First-principles data

HSE06 predicts that a complex of one oxygen vacancy and 2 additional fluorine atoms near the boundary between an amorphous Al2O3 film and bixbyite-phase In2O3(001) (depth in a-Al2O3 = 1.2 Å, relative to interface 1) (remark: one site in one model; a lower structure may be missing; not checked against measurements) has a binding energy (positive if bound) relative to 2 separate atoms of interstitial F 5.2 Å into the amorphous Al2O3 (Fermi level at the VBM of bixbyite In2O3) of -0.97 eV, a binding energy (positive if bound) relative to 2 separate atoms of interstitial F 5.2 Å into the amorphous Al2O3 (Fermi level at mid-gap of bixbyite In2O3) of 1.73 eV and a binding energy (positive if bound) relative to 2 separate atoms of interstitial F 5.2 Å into the amorphous Al2O3 (Fermi level at the CBM of bixbyite In2O3) of 1.73 eV.